Simulation summary

* spinel Lu$_2$MgSe$_4$: r2SCAN+rVV10 calculated smallest direct band-gap energy E$_g$,dir 1.84 eV
* InScTe$_3$ [Cmc2$_1$]: HSE06 calculated smallest direct band-gap energy E$_g$,dir 1.27 eV